## Ga₄IrPd₃Sr₂ [P4̄m2]
DFT-r2SCAN results
unscreened intraband plasma energy: 4.11 eV
smallest eigenvalue of the unscreened plasma frequency tensor: 3.33 eV
lowest-energy plasmon: 12.41 eV
localised surface plasmon Q factor (−ε1/ε2) for 633 nm light: 0.79
solar-weighted absorptance of an optically thick sample: 32 %
daylight transmission at 10 nm thickness: 33 %

## Y8SiP3Se4 [R-3m]
DFT-r2SCAN results
unscreened intraband plasma energy: 4.24 eV
smallest eigenvalue of the unscreened plasma frequency tensor: 3.78 eV
lowest-energy plasmon: 1.39 eV
width of the transparency window above the plasmon: 0.01 eV
solar-weighted absorptance of an optically thick sample: 61 %
daylight transmission at 10 nm thickness: 59 %

## Ba₂GaSb₂ [C2/m]
r²SCAN+rVV10 results
unscreened intraband plasma energy: 2.02 eV
smallest eigenvalue of the unscreened plasma frequency tensor: 0.94 eV
lowest-energy plasmon: 10.45 eV
solar-weighted absorptance of an optically thick sample: 64 %
daylight transmission at 10 nm thickness: 35 %
width of the energy range where the principal components of Re ε differ in sign: 0.23 eV

## Ge₃Ta₃Ti₂ [P6₃/mcm]
DFT-r2SCAN results
unscreened intraband plasma energy: 2.90 eV
smallest eigenvalue of the unscreened plasma frequency tensor: 1.98 eV
lowest-energy plasmon: 20.09 eV
solar-weighted absorptance of an optically thick sample: 47 %
daylight transmission at 10 nm thickness: 19 %
width of the energy range where the principal components of Re ε differ in sign: 0.00 eV

## In₃Ti₂Zn₃ [Pmmm]
DFT-r2SCAN results
unscreened intraband plasma energy: 4.49 eV
smallest eigenvalue of the unscreened plasma frequency tensor: 4.32 eV
lowest-energy plasmon: 13.07 eV
solar-weighted absorptance of an optically thick sample: 49 %
daylight transmission at 10 nm thickness: 24 %
width of the energy range where the principal components of Re ε differ in sign: 0.00 eV

## B₅La₂Ru₃ [C2]
DFT-r2SCAN results
unscreened intraband plasma energy: 1.97 eV
smallest eigenvalue of the unscreened plasma frequency tensor: 1.24 eV
lowest-energy plasmon: 13.99 eV
solar-weighted absorptance of an optically thick sample: 51 %
daylight transmission at 10 nm thickness: 27 %
width of the energy range where the principal components of Re ε differ in sign: 0.00 eV

## DyNiAl2 [Cmcm]
DFT-r2SCAN results
unscreened intraband plasma energy: 3.94 eV
smallest eigenvalue of the unscreened plasma frequency tensor: 3.10 eV
lowest-energy plasmon: 14.98 eV
localised surface plasmon Q factor (−ε1/ε2) for 633 nm light: 0.07
solar-weighted absorptance of an optically thick sample: 44 %
daylight transmission at 10 nm thickness: 24 %

## Sr2AgZn5 [Cmcm]
DFT-r2SCAN results
unscreened intraband plasma energy: 3.76 eV
smallest eigenvalue of the unscreened plasma frequency tensor: 3.09 eV
lowest-energy plasmon: 10.46 eV
localised surface plasmon Q factor (−ε1/ε2) for 633 nm light: 0.92
solar-weighted absorptance of an optically thick sample: 28 %
daylight transmission at 10 nm thickness: 30 %